Calculated properties

YRhSb (F-43m) / PET-OMat-S (machine-learned potential) / volume per atom: 23 Å^3/atom
RbKAuAs (Ama2) / PET-OMat-S+D3(BJ) (machine-learned potential) / volume per atom: 30 Å^3/atom
Cd2OTe (I-42d) / SevenNet-l3i5 (machine-learned potential) / volume per atom: 25 Å^3/atom
C1 Hf4 N2 (#1) / DFT-PBEsol / volume per atom: 13 Å^3/atom